[PBE0@PBE] germanium nitride (Ge3N4) (space group I-43d): calculated largest Eg near the Fermi energy = 3.588 eV, calculated energy of the lowest unoccupied state relative to the highest occupied state = 3.588 eV
[PBE+D3(BJ)] NbSSe (space group P-3m1), Cl-on-Se substitution (Cl_Se), 1/8 substitution: mean density of states in a window of roughly ±0.4 eV centred on EF = 0.617 states/eV per atom
[GGA-PBE] Ru3Co4 (space group C2/m) (remark: doubtful: it includes the strain energy of another functional's geometry): formation energy from the elements = 0.22 eV per atom
[GGA-PBEsol] (110) Ge2N2O surface (space group Cmc21), 9.8 Å thick film: ionization potential = 6.62 eV
[PBE0@PBE] Rb2Zr3OF12 (space group R-3m), Cs-on-Rb substitution (Cs_Rb) (site 3 of 3), 1/4 substitution: calculated largest Eg near the Fermi energy = 8.757 eV, calculated energy of the lowest unoccupied state relative to the highest occupied state = 8.757 eV
[PBE+D3(BJ)] HfZrCl6 (space group P-31m): mean density of states in a window of roughly ±0.4 eV centred on EF = 0.296 states/eV per atom
[GGA-PBEsol] (001) GdFeO3-type barium zirconium sulfide surface, 3.5 Å thick film: surface energy γ = 0.89 J/m2
[LDA] tin (Sn) (space group P63/mmc), Sb substitutional (Sb_Sn) (site 1 of 2), with 3.12% antimony: mean density of states in a window of roughly ±0.4 eV centred on EF = 0.131 states/eV per atom
[GGA-PBEsol] (100) Te8S surface (space group C2), 7.4 Å thick film: average nearest-neighbor distance ⟨dNN⟩ = 2.703 Å, extent of the slab's atomic coordinates along the surface normal = 5.651 Å, separation of the closest pair of atoms = 2.430 Å
[r²SCAN] TiZrSnSiO8 (space group P-1) (remark: doubtful): effective mass of electrons = 2.12 m_0
[PBE+D3(BJ)] SrBiO2I (space group Cmcm), (100) surface, 11.7 Å film: calculated minimum vertical band gap = 1.651 eV
[PBE0@PBE] (100) SnSiO4 surface (space group P-421m), 9.1 Å thick film: calculated minimum vertical band gap = 4.600 eV
[r²SCAN+D3(BJ)] HfSeTe (space group P3m1): a-axis lattice constant = 3.856 Å, cell parameter along the c axis = 6.501 Å
[GGA-PBE] Sn5SiC6 (space group P31m), P-on-C substitution (P_C) (site 3 of 3), 1/18 substitution (remark: doubtful: it includes the strain energy of another functional's geometry): substitution energy = 0.76 eV
[LDA] Hf3Ti3N4O6 (space group Amm2), F-on-O substitution (F_O) (next to 1 Hf and 2 Ti), 1/18 substitution: substitution energy = 0.11 eV
[PET-MAD-S 1.6+D3(BJ) (machine-learned potential)] Sn4S7Se (space group P1), Te-on-S substitution (Te_S) (site 4 of 7), 1/14 substitution: substitution energy = 0.93 eV
[r²SCAN+D3(BJ)] SnPb2CGe2 (space group C2): mean density of states in a window of roughly ±0.4 eV centred on EF = 0.213 states/eV per atom
[GGA-PBE] ZrSe (space group P63/mmc), Hf-on-Zr substitution (Hf_Zr), 1/18 substitution: substitution energy = 0.45 eV
[PBEsol+D3(BJ)] Li3Sb (space group Fm-3m), neutral H interstitial, 32-atom cell, Sb-rich (remark: doubtful: it includes the strain energy of another functional's geometry): formation enthalpy = 1.04 eV
[HSE06@PBE] SrSnS2 (space group P21/c), (010) surface, 11.7 Å film: ionization potential = 4.24 eV
[optB88-vdW] HfSn3Te4S4, two-dimensional structure (remark: doubtful: it includes the strain energy of another functional's geometry): enthalpy of mixing from the two-dimensional end members HfSn3S8 and HfSn3Te8 of the same structure type = -4.081 meV per atom
[HSE06] ZrSnC2 (space group P-4m2) (remark: doubtful: it includes the strain energy of another functional's geometry): mixing energy relative to ZrC and SnC in the F-43m structure = 91.85 meV per atom
[r²SCAN+D3(BJ)] Ga2TeSe (space group R3m): mean atomic volume = 27.4 A^3/atom
[HSE06] bismuth telluride (Bi2Te3) (space group R-3m), two-dimensional structure, N = 2 layers: calculated minimum vertical band gap = 0.906 eV; vs expt.: bulk Bi2Te3 (R-3m): smallest direct gap = 0.18 eV
[PET-MAD-S 1.6 (machine-learned potential)] (001) cubic vanadium carbide surface, 10.4 Å thick film: surface energy γ = 1.26 J/m2; vs expt.: VC (Fm-3m): mean surface energy = 1.35 J/m²
[PET-OMAD-S (machine-learned potential)] Mg3Ag5 (space group C222): mean atomic volume = 17.3 A^3/atom
[HSE06@PBE] Zn8SeS3Te4 (space group I-4m2): calculated band gap Eg = 1.83 eV
[r²SCAN] GeSi2N4 (space group I-42d), B-on-Ge substitution (B_Ge), 1/4 substitution (remark: doubtful: it includes the strain energy of another functional's geometry): substitution energy = 0.55 eV
[GGA-PBEsol] In2AlGa3N6 (space group Cm) (remark: doubtful: it includes the strain energy of another functional's geometry): formation energy from the elements = -0.46 eV per atom
[rev-vdW-DF2] tin monoxide (SnO) (space group Pmn21), two-dimensional structure, 1-layer-thick film: effective mass of electrons = 0.55 m_0
[GGA-PBE] NbW (space group Cmmm): mean atomic volume = 16.9 A^3/atom
[r²SCAN] thiogallate-type cadmium aluminum selenide, neutral Cd self-interstitial (Cd_i), 35-atom host supercell, chemical potentials taken from the elemental phases: formation enthalpy = 3.37 eV